Simulation summary

We ran revPBE on CoNi₄Si₁₀ (space group R-3m, #166) and found that its volume is 13.6 Å³/atom.

We ran PET-OMat-S (machine-learned potential) on Ni₂AuSn (space group P4/mmm, #123) and found that its volume is 14.8 Å³/atom.

We ran DFT-LDA on Mo2SSe3 (space group P-3m1) (-0.75% biaxial strain in the (0001) plane) and found that its volume is 18.8 Å³/atom.

We ran PET-MAD-S 1.6 (machine-learned potential) on HfTaC2 (space group P4/mmm) and found that its volume is 11.7 Å³/atom.